Computed values

Task: estimate the optB88-vdW//r2SCAN+rVV10 result for the reaction HfCp(NMe2)3 → C11H22HfN3* + H* (by C-H scission; HfCp(NMe2)3 = (cyclopentadienyl)tris(dimethylamido)hafnium) at a full inhibitor layer of pyrrole (bound by pyrrole → C4H4N* + ½ H2; 4.7 per nm²) on clean W(110) surface (1.48 nm² cell) (remark: not checked against measurements).
Answer: apparent activation energy relative to the separated reactants 0.72 eV, Ea from the adsorbed state 1.98 eV and ETS(inhibited) − ETS(uninhibited), each at its best site 3.24 eV

Q: What does RPBE give for interstitial C at the CoAl(110)/Si-terminated 3C-SiC(111) interface (one solute atom per 0.90 nm², matched at 8:11 surface cells, rotated by 12.4°, SiC strained by 3.1% and -3.3%) (remark: the same calculation in r2SCAN missed its lab check; an idealized interface, with no sites tried inside the SiC; the host has moments that may be an artifact; the interface was relaxed in a higher electronic state; its electronic state is unsure; includes a transfer of charge that parted faces wouldn't have)?
A: The Rice-Wang strengthening energy per solute atom (positive = strengthening, negative = embrittling), solute remaining on the SiC surface is -0.54 eV.

Q: What does HSE06 give for Te on Se's site in free-standing monolayer 1T-SnSe2 (remark: the defect holds the carrier little better than the perfect sheet does; one charge is never the lowest in HSE06 (negative U); such values missed their lab check)?
A: The trap level Et − Ev (0/+1) is -0.05 eV, the trap depth Ec − Et (0/+1) is 1.57 eV and the CTL (+1/0) w.r.t. vacuum is -6.63 eV.

Task: estimate the LAK on r2SCAN geometries result for a Ga atom (bonded to 4 O at 1.83 to 1.92 Å) in amorphous InGaZnO₄ generated with a cooling rate of 270 K/ps (defect-free, quenched sample 1) (remark: such values missed their lab check; a learned potential made the glass).
Answer: ⁷¹Ga quadrupolar coupling constant C_Q 10.6 MHz